DFT results

CaLaRhCu (space group Amm2) / r²SCAN / states at the Fermi level 0.60 per eV per atom